Computed values

crystal & symmetry & case & functional & result \\
\hline
Bi2Si2O7 & Aea2, No. 41 & - & DFT-r2SCAN & crystallographic density Dx 6.12 g cm⁻³; energy above the convex hull of competing phases 47 meV/atom; cohesion energy 5.32 eV per atom \\
(201) CaAg2V4O12 surface & P4/nbm, No. 125 & - & DFT-r2SCAN & surface energy σ 0.63 J m-2 \\
(100) ordered Ga0.75Al0.25P surface & P-43m, No. 215 & - & DFT-r2SCAN & surface energy σ 1.24 J m-2 \\
TaGa3 & P6/mmm, No. 191 & - & DFT-r2SCAN & magnetic moment 0.00 μ_B/atom \\
CuSc3SiS7 & P6_3, No. 173 & - & DFT-r2SCAN & magnetic moment 0.00 μ_B/atom \\
(110) TaPd17Zn7Al7 surface & F-43m, No. 216 & slab: large & DFT-r2SCAN & hydrogen adsorption energy calculated with the r²SCAN functional -0.38 eV; nitrogen adsorption energy calculated with the r²SCAN functional -1.38 eV; r²SCAN adsorption energy difference ΔE_H* − ΔE_N* 1.00 eV \\
CaGe2S5 & Cmce, No. 64 & - & DFT-r2SCAN & magnetic moment 0.00 μ_B/atom \\
Ag2AuSb & Cmcm, No. 63 & - & DFT-r2SCAN & crystallographic density Dx 10.72 g cm⁻³; energy above the convex hull of competing phases 92 meV/atom; cohesion energy 2.89 eV per atom; density of states at the Fermi level 0.14 per eV per atom \\
Mg4Ga6Se13 & I-43m, No. 217 & - & r²SCAN+rVV10 & formation energy per atom -0.83 eV per atom \\
GdSc22AlTe12S24 & Pmm2, No. 25 & - & r²SCAN+rVV10 & formation energy per atom -1.89 eV per atom \\
Sm2NiMnO6 & P21/c & - & r²SCAN+U & crystallographic density Dx 7.55 g cm⁻³; energy above the convex hull of competing phases -49 meV/atom \\
Rb3LaIrO6 & R-3c & - & DFT-HSE06 & theoretical Eg 2.05 eV \\